DFT results

[ωB97M-V without VV10//ωB97X-D3(BJ)] gaseous SiF2(OH), name: difluoro(hydroxo)silicon (remark: not checked against measurements): orientationally averaged static electronic polarizability = 4.76 Å3
[ωB97M-V without VV10//ωB97X-D3(BJ)] gaseous SeH(OMe), name: hydrido(methoxo)selenium (remark: not checked against measurements): orientationally averaged static electronic polarizability = 7.09 Å3
[ωB97M-V without VV10//ωB97X-D3(BJ)] gaseous ReO, name: rhenium monoxide (remark: not checked against measurements; a ground state's spin is unsure; lacks the spin-orbit correction): orientationally averaged static electronic polarizability = 8.49 Å3
[ωB97M-V without VV10//ωB97X-D3(BJ)] gaseous Al(iBu), name: isobutylaluminium (remark: not checked against measurements): orientationally averaged static electronic polarizability = 14.3 Å3
[ωB97M-V without VV10//ωB97X-D3(BJ)] gaseous In(allyl), name: (allyl)indium (remark: not checked against measurements; a structure keeps a stray imaginary mode): orientationally averaged static electronic polarizability = 13.0 Å3
[ωB97M-V without VV10//ωB97X-D3(BJ)] gaseous GaMe2(GeH3), name: (germyl)dimethylgallium (remark: not checked against measurements): orientationally averaged static electronic polarizability = 13.9 Å3
[ωB97M-V without VV10//ωB97X-D3(BJ)] gaseous COBr2, name: carbonyl bromide (remark: not checked against measurements): orientationally averaged static electronic polarizability = 9.01 Å3
[ωB97M-V without VV10//ωB97X-D3(BJ)] gaseous BH(NMe2)2, name: bis(dimethylamino)borane (remark: not checked against measurements): orientationally averaged static electronic polarizability = 12.9 Å3